First-principles data

Calculations on Fe2NiO4 (No. 51) with r²SCAN+U yield a mass density of 5.23 g/cm^3. As measured, Fe2NiO4 (Fd-3m) has a density of 5.34 g/cm³. With r²SCAN+U, we obtain for MoVLiCl6 (No. 149) a net magnetic moment μ of 0.00 μ_B/atom. Calculations on NiBa3O4 (No. 161) with r²SCAN+U yield an E_f of -2.40 eV/atom. Calculations on BAsS3 (P213) with r2SCAN yield a volume of 30.7 A^3/atom. Calculations on VSiF6 (No. 148) with r²SCAN+U yield a mass density of 3.48 g/cm^3. Calculations on Be2BF7 (No. 5) with r2SCAN yield a volume of 12.6 A^3/atom. With r2SCAN, we obtain for Pt2Sn3Sb3 (R-3) a bulk modulus B of 89 GPa. With r²SCAN+U, we obtain for Li2Fe3O5 (C2/m) a maximum magnetic moment on an individual atom of 3.98 μ_B. With r²SCAN+U, we obtain for MnVO4 (I41md) an E_f of -2.17 eV/atom. Calculations on ordered Mg0.2Zn0.8Te (No. 82) with r2SCAN yield an ε_elec from r2SCAN of 7.15. With PBE, we obtain for orthorhombic Pt3Si an E_f of -0.51 eV/atom. When Pt3Si (phase not stated) is measured, the formation enthalpy is -211 kJ/mol (298 K). With r²SCAN+U, we obtain for Cr2Li3O5 (No. 2) a calculated direct band gap of 0.48 eV.